Calculated properties

## TiNi2Al5 [I4/mmm], (100) surface, 7.8 Å film
r²SCAN+rVV10 results
DOS within ~0.2 eV of E_F: 0.501 states/eV per atom

## Sc3Si [Pnma], (010) surface, 12.6 Å film
HSE06 results
DOS within ~0.2 eV of E_F: 0.737 states/eV per atom